Task: estimate the PBEsol+D3(BJ) result for RbIF6 (No. 148).
Answer: electron effective mass m* 2.58 m₀

Q: What does r2SCAN give for InTl2 (I4/mmm)?
A: The electronic density of states near the Fermi level (within about 0.2 eV) is 0.433 states/eV per atom and the Fermi velocity averaged over the Fermi surface is 9.508 10⁵ m/s.